compound, case, theory, remark, lower limit of log10 of the uptake rate on H-terminated Si(110) over that on SiOCH (250 °C), lower limit of log10 of the uptake rate on H-terminated Si(110) over that on SiOCH (350 °C), upper limit of log10 of the uptake rate on H-terminated Si(110) over that on SiOCH (250 °C), upper limit of log10 of the uptake rate on H-terminated Si(110) over that on SiOCH (350 °C)
"Si(110), with one H on each top Si atom versus methylated amorphous SiO2 (a model of SiOCH), with 2.8 Si-CH3 and 1.4 OH per nm²", "initial uptake of tricarbonyl(2,3-dimethylbutadiene)ruthenium with no inhibitor, precursor at 10 Pa", transition-state theory on optB88-vdW//r²SCAN+rVV10 (no better than guessing on published processes), "r2SCAN+rVV10 missed its lab check on sticking probabilities; first steps on ideal surfaces, not a film's selectivity; one patch of a glass that a learned potential made; the limits are for a further step that takes 1 s or no time; the slab may have a lower form; this approach missed its lab check on selectivity; uptake on SiOCH may be too low", -4.1, -3.1, -2.3, -0.6